PBEsol run on ordered W₀.₅Mo₀.₅, slab cut parallel to the (010) plane, about 9 Å thick ({110} on the underlying cubic axes), with Nb for the outermost Mo (remark: doubtful: the result may have an error that comes from the set-up or the analysis) finished: substituent–host NN distance in the slab = 2.727 Å